First-principles data

- tetragonal titanium tin oxide (TiSn₂O₆) (space group P4₂/mnm, tetragonal): HSE06 computed smallest valence-to-conduction band separation at the same k-point 3.56 eV
- LaCrO3 (space group Pnma), neutral La vacancy: r2SCAN M_tot(with vacancy) − M_tot(pristine) 0.21 μB
- trigonal scandium titanium nitride (ScTi₂N₂) (space group P3̄m1, trigonal): r2SCAN V/N 12 Å^3/atom
- tetragonal tantalum boride (Ta₃B₂) (space group P4/mbm, tetragonal): r2SCAN rigidity modulus 199 GPa, Young's modulus E 481 GPa
- trigonal Te (space group P3121), interstitial Cl: the study of a defect (r2SCAN+rVV10, against HSE06's band edges) mid-gap defect formation energy in the most favourable chemical-potential limit 1.89 eV, interstitial formation energy at mid-gap (elemental reference) 0.69 eV
- Gd8Lu7IrO24 (space group P-1): HSE06 mass per unit volume 9.37 g/cc, decomposition energy ΔEd (compound minus competing phases) 68 meV per atom
- tetragonal barium iridium germanide (BaIrGe₃) (space group I4mm, tetragonal), (001) face: the study of adsorption in HSE06 (starting from r2SCAN's structures) (remark: on one of two sides that nearly tie) HSE06-calculated oxygen adsorption energy ΔE_O 0.11 eV, E_ads(C) − E_ads(O) (HSE06) 2.969 eV
- triclinic manganese indium molybdenum oxide (MnIn₁₇Mo₃O₃₆) (space group P1, triclinic): r2SCAN bulk modulus B 166 GPa